Simulation summary

monoclinic Na₂PdNiO₄ (P2/m, No. 10), palladium-site copper (CuPd), 25% Cu doping by HSE06 → electronic DOS in a window of about ±0.4 eV centered on the Fermi energy 0.056 states/eV per atom, spin polarization near EF 99.95 %, total spin magnetic moment of the cell 9 μB, maximum spin magnetic moment on a single atom 1.620 μB
Pt3Al (Pm-3m), Ga substituting for Al, 1 in 8 by rev-vdW-DF2 → electronic DOS in a window of about ±0.4 eV centered on the Fermi energy 0.580 states/eV per atom
triclinic Ca₂Au₈Sn (P1̄, No. 2), neutral calcium vacancy (VCa), 33-atom simulation cell by r2SCAN → electronic DOS in a window of about ±0.4 eV centered on the Fermi energy 0.316 states/eV per atom
hexagonal PrZn₃P₃ (P6₃/mmc, No. 194), zinc-site gallium (GaZn) (3-fold site), site fraction 1/18 by GAM → electronic DOS in a window of about ±0.4 eV centered on the Fermi energy 0.877 states/eV per atom, spin polarization near EF 95.60 %, total spin magnetic moment of the cell 13.12 μB, maximum spin magnetic moment on a single atom 2.180 μB